DFT results

1. gaseous SiEtCl2, name: dichloro(ethyl)silicon: r2SCAN-D4//ωB97X-D3(BJ) (remark: not checked against measurements) IP_vert 8.30 eV, IP_ad 7.24 eV, VEA 1.08 eV, vertical photodetachment energy of the anion 2.65 eV
2. gaseous GaH2(PH3), name: dihydrido(phosphine)gallium: ωB97M-V//ωB97X-D3(BJ) (remark: not checked against measurements) IP_vert 6.69 eV, IP_ad 5.88 eV, VEA 0.45 eV, adiabatic EA 1.00 eV, vertical photodetachment energy of the anion 1.34 eV
3. gaseous PClBr2, name: dibromochlorophosphine: r2SCAN-D4//ωB97X-D3(BJ) (remark: this method's mean absolute error is over its lab check's limit) IP_vert 9.75 eV
4. gaseous Si(OH)3(OEt), name: ethoxytrihydroxysilane: CCSD(T)//ωB97X-D3(BJ) (remark: not checked against measurements) IP_vert 10.86 eV, IP_ad 9.87 eV
5. gaseous CF3CH2I, name: 1,1,1-trifluoro-2-iodoethane: PBE0-D3(BJ)//ωB97X-D3(BJ) IP_vert 9.84 eV, IP_ad 9.74 eV
6. gaseous CuCp(SMe2), name: (cyclopentadienyl)(dimethyl sulfide)copper: ωB97M-V//ωB97X-D3(BJ) (remark: not checked against measurements; the double hybrid and the other functionals disagree) IP_vert 6.99 eV
7. gaseous SnCl(NH2), name: amidochlorotin: r2SCAN-D4//ωB97X-D3(BJ) (remark: not checked against measurements) IP_vert 9.46 eV, IP_ad 8.94 eV, VEA 0.52 eV, adiabatic EA 0.91 eV, vertical photodetachment energy of the anion 1.49 eV
8. gaseous GeMe2(SiH3), name: dimethyl(silyl)germanium: B2GP-PLYP-D3(BJ)//ωB97X-D3(BJ) (remark: not checked against measurements) IP_vert 7.29 eV, IP_ad 6.46 eV, VEA 0.80 eV, adiabatic EA 1.55 eV, vertical photodetachment energy of the anion 2.17 eV
9. gaseous RhH2F, name: fluorodihydridorhodium: B2GP-PLYP-D3(BJ)//ωB97X-D3(BJ) (remark: not checked against measurements; a species has a lower, rearranged form) IP_vert 10.05 eV, VEA 1.07 eV, adiabatic EA 2.27 eV
10. gaseous SiClI2, name: chlorodiiodosilyl radical: PBE0-D3(BJ)//ωB97X-D3(BJ) (remark: not checked against measurements) IP_vert 8.33 eV, VEA 2.15 eV, adiabatic EA 3.04 eV, vertical photodetachment energy of the anion 3.57 eV
11. gaseous IrCp(C2H4), name: (cyclopentadienyl)(ethylene)iridium: CCSD(T)//ωB97X-D3(BJ) (remark: not checked against measurements) IP_vert 7.18 eV, IP_ad 6.90 eV, VEA 0.67 eV, adiabatic EA 0.96 eV, vertical photodetachment energy of the anion 1.10 eV
12. gaseous RuOI2, name: diiodooxoruthenium: B2GP-PLYP-D3(BJ)//ωB97X-D3(BJ) (remark: not checked against measurements; a ground state's spin is unsure; spin-contaminated) IP_vert 8.57 eV
13. gaseous GaMe2Br, name: bromodimethylgallium: PBE0-D3(BJ)//ωB97X-D3(BJ) IP_vert 9.49 eV
14. gaseous GaH3(NH3), name: amminetrihydridogallium: PBE0-D3(BJ)//ωB97X-D3(BJ) (remark: not checked against measurements) IP_vert 9.80 eV, AIE (cation is a loosely bound fragment complex) 8.40 eV
15. gaseous Sb(SiH3)2, name: bis(silyl)antimony: PBE0-D3(BJ)//ωB97X-D3(BJ) (remark: not checked against measurements) IP_vert 8.23 eV, IP_ad 8.02 eV, VEA 1.85 eV, adiabatic EA 2.02 eV, vertical photodetachment energy of the anion 2.15 eV
16. gaseous InF, name: indium monofluoride: ωB97M-V//ωB97X-D3(BJ) (remark: not checked against measurements) IP_vert 10.06 eV, IP_ad 10.00 eV, VEA 0.14 eV, adiabatic EA 0.19 eV, vertical photodetachment energy of the anion 0.22 eV
17. gaseous AlH3(NHMe2), name: (dimethylamine)trihydridoaluminium: r2SCAN-D4//ωB97X-D3(BJ) (remark: not checked against measurements) IP_vert 9.47 eV, IP_ad 8.46 eV
18. gaseous TaCl2(OH), name: dichloro(hydroxo)tantalum: r2SCAN-D4//ωB97X-D3(BJ) (remark: not checked against measurements; a ground state's spin is unsure) IP_vert 7.16 eV, IP_ad 7.06 eV, VEA 0.51 eV, adiabatic EA 0.87 eV
19. gaseous C2HF3, name: trifluoroethylene: B2GP-PLYP-D3(BJ)//ωB97X-D3(BJ) IP_vert 10.44 eV, IP_ad 9.91 eV
20. gaseous InH2Br, name: bromodihydridoindium: PBE0-D3(BJ)//ωB97X-D3(BJ) (remark: not checked against measurements) IP_vert 9.99 eV, IP_ad 9.70 eV, VEA 0.53 eV, adiabatic EA 1.14 eV, vertical photodetachment energy of the anion 1.98 eV
21. gaseous BH2(OH), name: hydroxyborane: ωB97M-V//ωB97X-D3(BJ) (remark: not checked against measurements) IP_vert 11.94 eV, IP_ad 10.95 eV
22. gaseous PtO(OH)2, name: dihydroxooxoplatinum: B2GP-PLYP-D3(BJ)//ωB97X-D3(BJ) (remark: not checked against measurements) IP_vert 9.79 eV, IP_ad 9.66 eV, VEA 1.20 eV, adiabatic EA 2.33 eV, vertical photodetachment energy of the anion 3.73 eV
23. gaseous GaMe(OiPr), name: isopropoxo(methyl)gallium: PBE0-D3(BJ)//ωB97X-D3(BJ) (remark: not checked against measurements) IP_vert 7.32 eV, IP_ad 6.34 eV, VEA 0.86 eV, adiabatic EA 1.41 eV, vertical photodetachment energy of the anion 1.69 eV
24. gaseous TiOF2, name: difluorooxotitanium: ωB97M-V//ωB97X-D3(BJ) (remark: not checked against measurements; unsure, as CCSD(T) disagrees) IP_vert 12.39 eV